Simulation summary

compound	method	remark	result	experiment
I41/amd ZrSiO4(110) on I4/mmm Ca4As2O(001)	r2SCAN+rVV10 with HSE06 band edges	-	valence band offset (film relative to the substrate) -4.82 eV; conduction band offset (film relative to the substrate) -0.19 eV	-
F-43m BP(110) grown on P4_2/mnm CoF2(100)	r2SCAN+rVV10 with HSE06 band edges	-	valence band offset (film relative to the substrate) 2.45 eV; conduction band offset (film relative to the substrate) -0.57 eV	-
I-42d AgGaSe2(110) on I-42d MgGeP2(110)	r2SCAN+rVV10 with dielectric-dependent hybrid r2SCAN band edges	not checked against measurements	valence band offset (film relative to the substrate) 0.06 eV; conduction band offset (film relative to the substrate) -0.60 eV	-
R-3m GaGeTe(0001) grown on P4_2/nmc Zn3P2(101)	r2SCAN+rVV10 with HSE06 band edges	-	valence band offset (film relative to the substrate) -0.49 eV; conduction band offset (film relative to the substrate) -0.85 eV	-
Pnma YScO3(001) on P4/nmm BiOI(001)	r2SCAN+rVV10 with HSE06 band edges	-	valence band offset (film relative to the substrate) 0.72 eV	-
Cc Cu2SiS3(010) on F-43m NbFeSb(110)	r2SCAN+rVV10 with HSE06 band edges	-	valence band offset (film relative to the substrate) -0.33 eV; conduction band offset (film relative to the substrate) 0.92 eV	-
Cm InGa3N4(010) [wurtzite (11-20)] grown on I4/mmm Ba2HfS4(001)	r2SCAN+rVV10 with HSE06 band edges	-	valence band offset (film relative to the substrate) -0.06 eV; conduction band offset (film relative to the substrate) 0.50 eV	-
R-3m Ba3Nb2O8(0001) grown on Fm-3m ZrO2(111)	r2SCAN+rVV10 with HSE06 band edges	-	valence band offset (film relative to the substrate) -0.89 eV; conduction band offset (film relative to the substrate) 0.30 eV	-
F-43m YNiSb(100) grown on I-42d CuAlTe2(001)	r2SCAN+rVV10 with HSE06 band edges	-	valence band offset (film relative to the substrate) 0.09 eV; conduction band offset (film relative to the substrate) -1.62 eV	-
P2/c ScTaO4(110) grown on Fm-3m Rb2PbCl6(110)	r2SCAN+rVV10 with HSE06 band edges	-	valence band offset (film relative to the substrate) 0.37 eV; conduction band offset (film relative to the substrate) 3.88 eV	-
P4/nmm PbClF(001) grown on F-43m SiC(110)	r2SCAN+rVV10 with HSE06 band edges	-	valence band offset (film relative to the substrate) -1.76 eV	-
Fd-3m Gd2Ti2O7(100) grown on Fm-3m SrO(100)	r2SCAN+rVV10 with HSE06 band edges	4f levels left out	valence band offset (film relative to the substrate) -0.68 eV; conduction band offset (film relative to the substrate) -0.96 eV	-
P-3m1 MgCl2(0001) grown on F-43m GaAs(110)	r2SCAN+rVV10 with HSE06 band edges	-	valence band offset (film relative to the substrate) -3.83 eV; conduction band offset (film relative to the substrate) 1.87 eV	-
I-42d SiO2(001) grown on F-43m BAs(110)	r2SCAN+rVV10 with HSE06 band edges	-	valence band offset (film relative to the substrate) -4.44 eV; conduction band offset (film relative to the substrate) 1.63 eV	-
F-43m BAs(110) grown on R-3m CsICl2(10-11)	r2SCAN+rVV10 with HSE06 band edges	-	valence band offset (film relative to the substrate) 2.00 eV; conduction band offset (film relative to the substrate) 0.55 eV	-
P-4m2 Si3Ge(210) [diamond structure (310)] on I-42d AgGaSe2(110)	r2SCAN+rVV10 with HSE06 band edges	-	valence band offset (film relative to the substrate) 0.82 eV; conduction band offset (film relative to the substrate) 0.25 eV	-
Pnma LaYO3(100) on P-43m Cu3TaTe4(110)	r2SCAN+rVV10 with HSE06 band edges	-	valence band offset (film relative to the substrate) -2.02 eV; conduction band offset (film relative to the substrate) 2.70 eV	-
R-3c LaAlO3(10-14) grown on Fd-3m Si(110)	r2SCAN+rVV10 with HSE06 band edges	-	valence band offset (film relative to the substrate) -4.40 eV; conduction band offset (film relative to the substrate) -0.27 eV	the interface of LaAlO3 with Si: conduction band offset 2.4 eV (LaAlO3's edge is the higher); the interface of Si with LaAlO3: valence band offset 3.1 eV (Si's edge is the higher, film)
P4_2/mnm MgF2(100) grown on P-4m2 Si3Ge(112) [diamond structure (110)]	r2SCAN+rVV10 with HSE06 band edges	-	valence band offset (film relative to the substrate) -6.85 eV; conduction band offset (film relative to the substrate) 1.96 eV	-
F-43m ZnS(100) grown on Amm2 BaTiO3(010)	r2SCAN+rVV10 with HSE06 band edges	-	valence band offset (film relative to the substrate) 1.62 eV; conduction band offset (film relative to the substrate) 1.51 eV	-
F-43m AlAs(100) on F-43m CdSe(110)	r2SCAN+rVV10 with HSE06 band edges	-	valence band offset (film relative to the substrate) 0.34 eV; conduction band offset (film relative to the substrate) 0.93 eV	-
I-43m Li3NbO4(110) grown on Pnma CaZrO3(001)	r2SCAN+rVV10 with HSE06 band edges	-	valence band offset (film relative to the substrate) -0.80 eV; conduction band offset (film relative to the substrate) -0.95 eV	-
I-42d AgGaS2(101) grown on Pnma LaYO3(100)	r2SCAN+rVV10 with HSE06 band edges	-	valence band offset (film relative to the substrate) 1.80 eV; conduction band offset (film relative to the substrate) -2.29 eV	-
Ibam Ba2ZnAs2(010) on C2/c LuNbO4(110)	r2SCAN+rVV10 with HSE06 band edges	-	valence band offset (film relative to the substrate) 3.56 eV; conduction band offset (film relative to the substrate) -0.53 eV	-